Calculated properties

## TaAs2 (C2/m)
r2SCAN results
Ta 5d PDOS per atom integrated over occupied states: 4.0
occupied Ta 5d band center relative to the Fermi level: -2.91 eV
As 4s PDOS per atom integrated over occupied states: 1.6
occupied As 4s band center relative to the Fermi level: -11.22 eV
As 4p PDOS per atom integrated over occupied states: 3.5
occupied As 4p band center relative to the Fermi level: -3.55 eV

## Rh2ZnGa (Pmma)
r2SCAN results
Ga 4p PDOS per atom integrated over occupied states: 2.2
occupied Ga 4p band center relative to the Fermi level: -4.21 eV